Calculations on Ag₄Al₂Y₃ [C2/m, no. 12] with r²SCAN yield a stiffness matrix element C44 of 36.4 GPa, a stiffness matrix element C55 of 33.7 GPa, a stiffness matrix element C66 of 34.9 GPa, a stiffness matrix element C15 of -11.1 GPa, a stiffness matrix element C25 of -8.2 GPa and a stiffness matrix element C35 of -15.5 GPa. With r2SCAN+rVV10, we obtain for BaZnSn2F8 [P-1] a stiffness matrix element C11 of 65.6 GPa, a stiffness matrix element C12 of 28.6 GPa, a stiffness matrix element C13 of 14.2 GPa, a stiffness matrix element C22 of 43.1 GPa, a stiffness matrix element C23 of 21.3 GPa and a stiffness matrix element C33 of 76.4 GPa. Calculations on S₆ScTa₂ [C2/m, no. 12] with r2SCAN+rVV10 yield a stiffness matrix element C46 of 22.6 GPa. With r2SCAN+rVV10, we obtain for Bi₂Br₇Rb [P1̄, no. 2] a stiffness matrix element C44 of 6.8 GPa, a stiffness matrix element C55 of 6.0 GPa, a stiffness matrix element C66 of 6.1 GPa, a stiffness matrix element C14 of 1.2 GPa, a stiffness matrix element C15 of -0.4 GPa and a stiffness matrix element C16 of 0.9 GPa. Calculations on La3Rh2Al4 [C2/m] with r²SCAN yield a stiffness matrix element C11 of 101 GPa, a stiffness matrix element C12 of 62.7 GPa, a stiffness matrix element C13 of 43.9 GPa, a stiffness matrix element C22 of 130 GPa, a stiffness matrix element C23 of 42.5 GPa and a stiffness matrix element C33 of 125 GPa. With r2SCAN+rVV10, we obtain for S₂Se₂SiSr₂ [P2₁/m, no. 11] a stiffness matrix element C46 of -2.7 GPa. Calculations on Sr3Mg2Au4 [C2/m] with r²SCAN yield a stiffness matrix element C46 of -0.5 GPa. Calculations on C4H6Ag2Mo4N6O13 [P-1] with r2SCAN+rVV10 yield a stiffness matrix element C45 of -5.9 GPa, a stiffness matrix element C46 of 8.0 GPa and a stiffness matrix element C56 of -11.3 GPa. Calculations on B₂Ba₂MnO₆ [C2/m, no. 12] with r2SCAN+U yield a stiffness matrix element C46 of 11.2 GPa. Calculations on Ca2MgZn4Ga3 [P-4m2] with r²SCAN yield a stiffness matrix element C11 of 98.7 GPa, a stiffness matrix element C12 of 30.8 GPa, a stiffness matrix element C13 of 45.4 GPa, a stiffness matrix element C33 of 97.0 GPa, a stiffness matrix element C44 of 34.6 GPa and a stiffness matrix element C66 of 33.4 GPa. With r2SCAN+U, we obtain for Ca2Co3O8 [P-1] a stiffness matrix element C11 of 272 GPa, a stiffness matrix element C12 of 108 GPa, a stiffness matrix element C13 of 98.2 GPa, a stiffness matrix element C22 of 257 GPa, a stiffness matrix element C23 of 85.7 GPa and a stiffness matrix element C33 of 231 GPa. Calculations on Cd₃SeTe₂ [Cc, no. 9] with r2SCAN+rVV10 yield a stiffness matrix element C11 of 69.1 GPa, a stiffness matrix element C12 of 36.8 GPa, a stiffness matrix element C13 of 32.5 GPa, a stiffness matrix element C22 of 68.8 GPa, a stiffness matrix element C23 of 32.8 GPa and a stiffness matrix element C33 of 72.9 GPa. With r²SCAN, we obtain for CoH₈Na₅ [Cmmm, no. 65] a stiffness matrix element C11 of 41.4 GPa, a stiffness matrix element C12 of 13.7 GPa, a stiffness matrix element C13 of 8.7 GPa, a stiffness matrix element C22 of 50.8 GPa, a stiffness matrix element C23 of 13.5 GPa and a stiffness matrix element C33 of 57.4 GPa. With r2SCAN+rVV10, we obtain for C₁₄H₁₃PS [P2₁, no. 4] a stiffness matrix element C44 of 6.9 GPa, a stiffness matrix element C55 of 4.1 GPa, a stiffness matrix element C66 of 4.4 GPa, a stiffness matrix element C15 of -2.4 GPa, a stiffness matrix element C25 of 0.7 GPa and a stiffness matrix element C35 of 1.0 GPa. With r²SCAN, we obtain for BaNiP₂Rh [I4̄m2, no. 119] a stiffness matrix element C11 of 148 GPa, a stiffness matrix element C12 of 30.5 GPa, a stiffness matrix element C13 of 62.0 GPa, a stiffness matrix element C33 of 117 GPa, a stiffness matrix element C44 of 35.6 GPa and a stiffness matrix element C66 of 12.9 GPa. Calculations on Cd₃MgO₁₂Se₄ [P1̄, no. 2] with r²SCAN yield a stiffness matrix element C24 of -0.4 GPa, a stiffness matrix element C25 of 1.6 GPa, a stiffness matrix element C26 of 4.9 GPa, a stiffness matrix element C34 of 4.0 GPa, a stiffness matrix element C35 of -1.2 GPa and a stiffness matrix element C36 of 5.4 GPa. Calculations on GaMo₃S₈V [R3m, no. 160] with r²SCAN yield a stiffness matrix element C11 of 168 GPa, a stiffness matrix element C12 of 64.5 GPa, a stiffness matrix element C13 of 49.5 GPa, a stiffness matrix element C33 of 174 GPa, a stiffness matrix element C44 of 43.9 GPa and a stiffness matrix element C14 of 0.1 GPa. Calculations on AuCRuSc₂ [P4/mmm, no. 123] with r²SCAN yield a stiffness matrix element C11 of 253 GPa, a stiffness matrix element C12 of 34.5 GPa, a stiffness matrix element C13 of 96.5 GPa, a stiffness matrix element C33 of 450 GPa, a stiffness matrix element C44 of 54.4 GPa and a stiffness matrix element C66 of 38.0 GPa. With r²SCAN, we obtain for rocksalt NPr [Fm3̄m, no. 225] a stiffness matrix element C11 of 283 GPa, a stiffness matrix element C12 of 72.1 GPa and a stiffness matrix element C44 of 92.5 GPa. With r²SCAN, we obtain for Am₂O₅S₂Ti₂ [I4/mmm, no. 139] a stiffness matrix element C11 of 252 GPa, a stiffness matrix element C12 of 86.5 GPa, a stiffness matrix element C13 of 94.0 GPa, a stiffness matrix element C33 of 172 GPa, a stiffness matrix element C44 of 47.2 GPa and a stiffness matrix element C66 of 109 GPa. Calculations on Ba2Ga3Sn [Pmm2] with r²SCAN yield a stiffness matrix element C11 of 101 GPa, a stiffness matrix element C12 of 15.8 GPa, a stiffness matrix element C13 of 21.6 GPa, a stiffness matrix element C22 of 73.5 GPa, a stiffness matrix element C23 of 16.2 GPa and a stiffness matrix element C33 of 100 GPa. Calculations on Gd₂Hf₂O₇ [C2/m, no. 12] with r²SCAN yield a stiffness matrix element C44 of 23.0 GPa, a stiffness matrix element C55 of 47.3 GPa, a stiffness matrix element C66 of 36.1 GPa, a stiffness matrix element C15 of -17.5 GPa, a stiffness matrix element C25 of 29.8 GPa and a stiffness matrix element C35 of 2.5 GPa. Calculations on Au₂Sc₃Zn₂ [Cmmm, no. 65] with r²SCAN yield a stiffness matrix element C44 of 30.0 GPa, a stiffness matrix element C55 of 59.7 GPa and a stiffness matrix element C66 of 52.4 GPa. Calculations on Al₁₃Mn₂ [P1̄, no. 2] with r²SCAN yield a stiffness matrix element C45 of 3.4 GPa, a stiffness matrix element C46 of 6.0 GPa and a stiffness matrix element C56 of 6.0 GPa.